First-principles data

Q: What does PBEsol give for KSeBiS (Cm)?
A: The cell volume per atom is 30.7 Å3/atom.

Task: estimate the vdW-DF3-opt2 result for Sc₃Hf₂ZrP₆ (C2/m).
Answer: calculated VBM–CBM gap 0.00 eV

Task: estimate the PBEsol result for SrGaH5 (F-43m).
Answer: cell volume per atom 10.2 Å3/atom

Task: estimate the r2SCAN result for B3N2As (I-4m2) (-2.4% uniaxial strain along [001]).
Answer: calculated VBM–CBM gap 1.29 eV

Task: estimate the r2SCAN result for PtNi2Ge3 (P4/mmm).
Answer: minimum optical phonon frequency ω_min at the Γ point (imaginary modes negative) 29.83 cm⁻¹

Q: What does HSEsol+SOC give for KLi₂LaAs₂ (C2/m)?
A: The calculated VBM–CBM gap is 1.31 eV.

Q: What does PBEsol give for Sr₃OS₂ (P-3m1)?
A: The effective mass of electrons is 0.43 m₀.

Q: What does r2SCAN give for Cd2HgSSe2 (P3m1)?
A: The E_form is -0.60 eV atom⁻¹.

Q: What does PBEsol+D3 give for BaAuO₂ (C2/m)?
A: The calculated lowest direct bandgap is 1.390 eV.

Q: What does HSE06 give for GaAl₃P₂Sb₂ (P-4m2)?
A: The calculated VBM–CBM gap is 1.44 eV.

Task: estimate the HSE06 result for KLaSn2O6 (Imm2).
Answer: calculated VBM–CBM gap 3.42 eV

Task: estimate the SevenNet-l3i5 (machine-learned potential) result for MnIr₂ (Cmmm) (uniaxially strained by +3.6% along [010], zero transverse strain).
Answer: E_strained − E_unstrained 21.03 meV atom⁻¹ and applied uniaxial stress (σ > 0 for tension) 13.03 GPa

Task: estimate the r2SCAN result for Al₄GaP₄As (Imm2).
Answer: cell length a 3.899 Å, cell parameter along the b axis 3.899 Å, unit-cell edge length c 27.56 Å, theoretical density 2.985 g/cm3 and mean nearest-neighbour distance 2.381 Å

Task: estimate the PBEsol result for Y2ScCu2AgO6 (C2).
Answer: static dielectric constant ε0 12.2

Task: estimate the r2SCAN result for delta-tungsten mononitride (P-6m2) ((10-10) plane strained biaxially by +2%, remaining dimensions unchanged).
Answer: minimum optical phonon frequency ω_min at the Γ point (imaginary modes negative) 409.0 cm⁻¹

Q: What does r2SCAN give for CeC2 (I4/mmm) (remark: without LO-TO splitting)?
A: The highest Γ-point phonon frequency is 1570 cm⁻¹.

Q: What does r2SCAN+D4 give for Ba₄P₂IBr (P2/m)?
A: The E_form is -1.85 eV atom⁻¹.

Task: estimate the revPBE0+SOC result for ScYN₂ (Pmmn) (fixed ScInN₂ cell).
Answer: calculated lowest direct bandgap 1.508 eV

Task: estimate the PBEsol+DMFT result for Ru₄PtAl₅ (P4/mmm) (fixed Co₄PtAl₅ cell).
Answer: max. long-lived d moment (PM state) 0.090 Bohr magnetons, largest instantaneous d-shell magnetic moment 1.344 Bohr magnetons and mass enhancement m*/m 1.131

Task: estimate the r2SCAN result for Rh₂CuAl (Fm-3m) (remark: without LO-TO splitting).
Answer: highest Γ-point phonon frequency 306 cm⁻¹

Q: What does vdW-DF3-opt1 give for Ti2Nb4C3 (P-3m1)?
A: The density of states within about 0.2 eV of the Fermi energy is 0.858 states/eV per atom.

Task: estimate the LDA result for GeHf₃C₃Sn (Amm2) (remark: doubtful: it includes the strain energy of another functional's geometry).
Answer: E_form 0.32 eV atom⁻¹

Task: estimate the PBEsol result for BaSrHf₂O₆ (R3) ([0001]–[11-20] shear strain: +1.5%) (remark: without LO-TO splitting).
Answer: highest Γ-point phonon frequency 663 cm⁻¹

Q: What does HSE06 give for Pb₂As₂STe₄ (R3m)?
A: The calculated VBM–CBM gap is 0.22 eV.